Simulation summary

Mo6GeSi in Pm-3 by r2SCAN meta-GGA -> volume 14.8 Å³/atom
SrAl2SiO3N2 in P212121, (001) surface by r2SCAN meta-GGA -> semilocal electron affinity 0.76 eV, semilocal ionisation energy 5.19 eV
triclinic NaGeTe₂ in P1̄, No. 2 by G0W0@r2SCAN (with r2SCAN's spin-orbit coupling added) -> theoretical least direct gap by G0W0 with spin-orbit coupling 1.60 eV, theoretical excess of the least direct gap over the band gap by G0W0 with spin-orbit coupling 0.07 eV
orthorhombic RhBaAs₂ in Cmcm, No. 63, (010) slab by r2SCAN+rVV10 -> work function 4.34 eV
tetragonal Zr₈Hf₇CuO₃₂ in I4̄2m, No. 121 by r2SCAN meta-GGA -> shear modulus 24 GPa, Young's modulus 69 GPa
orthorhombic AgSmAs₂ in Pnma, No. 62, (111) slab by r2SCAN meta-GGA -> work function 4.13 eV
tetragonal MgNaAs in P4/nmm, No. 129, start: r²SCAN by G0W0@r2SCAN -> least direct gap by G0W0 from r2SCAN 2.33 eV, excess of the least direct gap over the band gap by G0W0 from r2SCAN 0.00 eV
Cu2GeSe2S in Cmc21, (010) surface by r2SCAN+rVV10 -> surface energy 0.46 J/m2